Computed values

With HISS, we obtain for chlorine substituting for oxygen in amorphous InGaZnO4 with a low density of 5.53 g/cm³ (n-type limit (E_F at the CBM), references ½Cl2 and ½O2) (remark: a learned potential made the glass; not checked against measurements; some of its traps are shallow in r2SCAN, and may ionise in a larger cell) a root-mean-square deviation of the formation energy from its site average, charge -1 of 0.65 eV.